First-principles data

formula & space group & system & method & result \\
\hline
Mg$_2$Cd$_2$S$_3$Se & P3m1, #156 & - & SevenNet-l3i5 (machine-learned potential) & shear modulus (VRH average) 16.14 GPa; polycrystalline Young's modulus (Hill) 43.75 GPa; elastic stiffness coefficient c$_{11}$ 73.74 GPa; elastic stiffness coefficient c$_{12}$ 42.46 GPa; elastic stiffness coefficient c$_{13}$ 35.19 GPa; elastic stiffness coefficient c$_{33}$ 79.53 GPa \\
alpha-titanium nitride bromide & - & (001) plane strained biaxially by +1.5% & r²SCAN+rVV10 & strain energy E$_s$ 5.897 meV atom⁻¹; average of the two in-plane principal stresses (tension taken as positive) 3.523 GPa \\
tellurium & Pm$\bar{3}$m, #221 & - & LDA & DOS near E$_F$ (about ±0.2 eV) 0.534 states/eV per atom; average v$_F$ 16.28 10⁵ m/s \\
TiGe & P63/mmc & - & optB88-vdW & density of states at the Fermi level 0.266 states/eV per atom; average v$_F$ 3.197 10⁵ m/s \\